First-principles data

formula	symmetry	case	functional	remark	result
Br3Fe	R-3, rhombohedral	sheet, layer number N = 1	rev-vdW-DF2	-	net magnetic moment μ 1.25 μB per atom
TiZrS3Se	P3m1	V substituting for Zr, 1 in 4	LDA	doubtful: it includes the strain energy of another functional's geometry	ΔE_sub 2.29 eV
N2ScY(110) surface	P4/mmm, tetragonal	9.5 Å thick layer	PBE	-	mean nearest-neighbour (NN) spacing 2.251 angstrom; z_max − z_min of the slab's atomic positions 7.198 angstrom; minimum interatomic distance 2.134 angstrom
AlGeO4Rb	P6_3, hexagonal	-	PBE	-	compression modulus 57 GPa
O5V2	-	(010) film, t ≈ 12 Å, outermost O atoms replaced with Se	HSE06	-	computed minimum direct band gap 1.944 eV
O8Sn3V	Immm, orthorhombic	-	r2SCAN	-	formation energy per atom -2.06 eV/atom
N5ScV4	P4/mmm, tetragonal	-	PBEsol	-	density of states N(E) averaged over approximately E_F ± 0.4 eV 0.610 states/eV per atom
SrCaAu4O8	I-4	neutral O vacancy (site 1 of 2), 28-atom cell, from the pure elements	TPSS	doubtful: it includes the strain energy of another functional's geometry	E_form 1.96 eV
AlInO6ScY	R3, rhombohedral	Zn_Al defect, 1-in-4 replacement	r2SCAN	-	ΔE_sub 6.28 eV
NbMoS4	Cm	sheet, 3 layers	PBE+D3(BJ)	-	cleaving energy 0.66 J/m²
Hf2Se3Te3Zr	Cm, monoclinic	sheet, 2 ML	r2SCAN+rVV10	-	density of states N(E) averaged over approximately E_F ± 0.2 eV 0.093 states/eV per atom
MoSeTe3W	P3m1, trigonal	-	rev-vdW-DF2	-	computed largest gap near E_F 0.624 eV; computed E_gap (HOMO-LUMO) 0.624 eV